Simulation summary

Calculations on a substitutional tellurium atom occupying the germanium site at the (0001) stacking fault of type I3 (T2) in Ge in P6₃/mmc, hexagonal (net charge 0 e) with r2SCAN (VASP) (remark: the charge may not stay on the guest) yield a QTAIM charge of Te in the site adjacent to the fault plane of -0.2 e, a distance from Te on the site closest to the fault plane to its nearest Ge neighbor of 2.740 Å, an off-site shift Δr(Te) at the site closest to the fault of 0.03 Å, a Bader charge of Te far from the fault of -0.2 e, a smallest tellurium–germanium separation well away from the fault of 2.734 Å and an off-center displacement of Te far from the fault of 0.03 Å. Calculations on substitutional Te solute on the Re site at the (0001) deformation fault (I2) in Re in P6₃/mmc, hexagonal with r2SCAN yield a QTAIM charge of Te in the site adjacent to the fault plane of -0.15 e, a nearest-neighbour distance of Te at the site closest to the fault plane of 2.857 Å, a Bader charge of Te far from the fault of -0.17 e, a shortest bond length of Te in the bulk-like region away from the fault of 2.817 Å and a relaxation volume far from the fault of 5.2 Å3. With r2SCAN, we obtain for substitutional Te solute on the Se site at a coherent (111) twin boundary in ZnSe in F-43m, cubic (twinned by rotation, not reflection, net charge 0) a QTAIM charge of Te in the site adjacent to the fault plane of -0.61 e, a nearest-neighbour distance of Te at the site closest to the fault plane of 2.591 Å, a Bader charge of Te far from the fault of -0.61 e, a shortest bond length of Te in the bulk-like region away from the fault of 2.591 Å and a relaxation volume far from the fault of 10.9 Å3. Calculations on substitutional Te solute on the Si site at a coherent (111) twin boundary in Si in Fd-3m, cubic (net charge 0 e) with r2SCAN (VASP) yield a QTAIM charge of Te in the site adjacent to the fault plane of -0.5 e, a distance from Te on the site closest to the fault plane to its nearest Si neighbor of 2.646 Å, an off-site shift Δr(Te) at the site closest to the fault of 0.03 Å, a Bader charge of Te far from the fault of -0.5 e, a smallest tellurium–silicon separation well away from the fault of 2.651 Å and an off-center displacement of Te far from the fault of 0.01 Å. Calculations on Te on Cu's site at the coherent twin boundary on (111) in Cu in Fm-3m with r2SCAN yield a QTAIM charge of Te in the site adjacent to the fault plane of -0.15 e, a nearest-neighbour distance of Te at the site closest to the fault plane of 2.619 Å, a Bader charge of Te far from the fault of -0.15 e, a shortest bond length of Te in the bulk-like region away from the fault of 2.619 Å and a relaxation volume far from the fault of 13.5 Å3. Calculations on substitutional Te solute on the N site at the (0001) deformation fault (I2) in InN in P6₃mc, hexagonal (net charge +1 e) with r2SCAN yield a QTAIM charge of Te in the site adjacent to the fault plane of -0.72 e, a nearest-neighbour distance of Te at the site closest to the fault plane of 2.681 Å, a Bader charge of Te far from the fault of -0.74 e and a shortest bond length of Te in the bulk-like region away from the fault of 2.685 Å.